Computed values

At the rSCAN level, WB2 [R-3m] shows an average DOS within approximately ±0.2 eV of the Fermi level of 0.287 states/eV per atom. At the DFT-PBEsol level, AlBInP3 [Cm, no. 8] (cell parameters taken from InAlBAs3) shows a calculated minimum direct band gap of 0.762 eV.